1. marcasite FeTe2 (Pnnm): DFT-r2SCAN E_f -0.07 eV/atom [experimental value: formation enthalpy -17.2 kcal/mol (298 K)]
2. MoMnN2 (P6_3/mmc), (0001)-oriented surface: DFT-r2SCAN specific surface energy 1.78 J/m²
3. Hg2Ru3Ta2 (I4/mmm), (001)-oriented surface: DFT-r2SCAN specific surface energy 0.43 J/m²
4. Zr3BiCa23KO32 (Amm2): r2SCAN0 mass density 3.72 g/cm3
5. VTi2GaO8 (Pmma): r2SCAN+rVV10 mass density 4.67 g/cm3, formation energy with respect to competing phases 34 meV per atom, cohesive energy 6.23 eV/atom
6. Sn2BaO5 (C2/c): DFT-HSE06 calculated direct band gap 3.16 eV, calculated band-gap energy (incl. SOC) 3.14 eV, mass density 5.72 g/cm3, formation energy with respect to competing phases 40 meV per atom
7. ordered Ga0.5Al0.5P (R3m): the study of doping limits (r2SCAN, against HSE06's band edges) n-type doping limit below the CBM -0.45 eV, E_pin(p-type) − E_VBM -0.29 eV, larger of the n-type and p-type doping limits -0.29 eV
8. ScBiTe3 (R3m): DFT-r2SCAN rigidity modulus 16 GPa, modulus of elasticity 39 GPa
9. ThZn2Rb2SeS4 (C2/c): DFT-r2SCAN mass density 4.39 g/cm3, formation energy with respect to competing phases 50 meV per atom, cohesive energy 3.96 eV/atom
10. Tl2VO8As (I-4m2): r2SCAN+rVV10 V/N 12.9 Å^3/atom
11. Sc7Ta2N11 (P4/mmm): r2SCAN+rVV10 mass density 6.08 g/cm3, formation energy with respect to competing phases 115 meV per atom, cohesive energy 6.77 eV/atom, electronic DOS g(E_F) 0.28 per eV per atom
12. NdScGe (I4/mmm): DFT-r2SCAN V/N 24.9 Å^3/atom
13. SrZrW2N6 (C2/c): DFT-HSE06 calculated bandgap 2.81 eV
14. Ti3B4O6N4 (P312), (0001) surface: DFT-r2SCAN specific surface energy 0.01 J/m²
15. VAl3O6 (Pc), (010)-oriented surface: r2SCAN+U specific surface energy 3.40 J/m²
16. Ta5Si11 (C222): DFT-r2SCAN Wulff-averaged surface energy 1.37 J/m², relative area of the most exposed facet family in the Wulff construction 51 %, Wulff shape flatness 2.31, crystal elongation from the Wulff construction 1, particle sphericity from the Wulff construction 0.82, ΔE_f (5 nm particle) -0.177 eV/atom
17. Sc3As2S (Immm): r2SCAN+rVV10 mass density 4.52 g/cm3, formation energy with respect to competing phases -5 meV per atom, cohesive energy 5.46 eV/atom, electronic DOS g(E_F) 0.28 per eV per atom
18. Mo6V3AlS18 (P6_3/mmc): DFT-r2SCAN mass density 4.47 g/cm3, formation energy with respect to competing phases 69 meV per atom, cohesive energy 4.74 eV/atom
19. Al6CrO12 (R-3), (0001) surface: r2SCAN+rVV10 ionization energy (IE) calculated with a semilocal XC functional 7.68 eV, electron affinity χ from a semilocal functional 6.54 eV
20. ordered CaSe0.5S0.5 (P3m1): r2SCAN+rVV10 E_f -2.38 eV/atom
21. RhNi15Mg8O24 (Cmm2): r2SCAN+U magnetic moment per atom 0.02 Bohr magnetons per atom
22. PtIn7V7O32S (P1): r2SCANh magnetic moment per atom 0.00 Bohr magnetons per atom
23. Ti5Bi2O4 (I4/mmm): DFT-r2SCAN magnetic moment per atom 0.00 Bohr magnetons per atom
24. MgNiAl6V6O32As2 (R3): r2SCAN+rVV10 magnetic moment per atom 0.00 Bohr magnetons per atom
25. boron oxide (P-6), non-spin-polarized: DFT-r2SCAN E_f -2.50 eV/atom [experimental value: B2O3 (phase not stated): formation enthalpy -1272.8 kJ/mol (298 K, crystalline)]
26. InScS2 (C2/c): DFT-r2SCAN E_f -1.51 eV/atom
27. YNaCs2I6 (P2_1/c): an estimate of Ce³⁺'s light (r2SCAN+U ΔSCF and a learned potential's force constants, scaled to measurement) estimated photon energy of 5d → 4f emission from trivalent cerium 3.12 eV
28. Mo5N6 (P6_322), non-spin-polarized: r2SCAN+rVV10 E_f -0.68 eV/atom
29. dibismuth trimolybdenum dodecaoxide (P2_1/c): DFT-r2SCAN electron self-trapping energy 0.57 eV, electron polaron level below the CBM 1.51 eV, self-trapping energy E_ST of an electron polaron on a metal or metalloid atom 0.57 eV
30. LiAs4S6I (P-31m): HSE06+D3 E_f -0.28 eV/atom
31. CuLiRbPO4 (P3_2): DFT-r2SCAN magnetic moment per atom 0.00 Bohr magnetons per atom
32. MoZr3Sc4N8 (R-3m): DFT-r2SCAN largest atomic magnetic moment 0.83 Bohr magnetons, magnetization 0.07 T, abs((N_↑ − N_↓)/(N_↑ + N_↓)) at E_F 28 %, magnetic energy difference ΔE = E_other − E_FM (lowest-energy other order) 17.1 meV per magnetic atom